- InP (F-43m) with Sc on 6.25% of the In sites (1.2×10²¹ cm⁻³), periodic array of neutral dopants, at the undoped r2SCAN+rVV10 lattice, no spin-orbit coupling: HSE06 on r2SCAN geometries (remark: not checked against measurements) Sc d second-lowest conduction-band level, mean energy relative to the valence band maximum 4.31 eV, bottom of the second Sc d level from the bottom in the conduction band, referenced to the valence band maximum 4.27 eV, upper edge of the second-lowest scandium d level in the conduction band above the valence-band maximum 4.36 eV, filling of the second-lowest Sc d level in the conduction band 0.0 %, share on Sc of the second-lowest Sc d level in the conduction band 41 %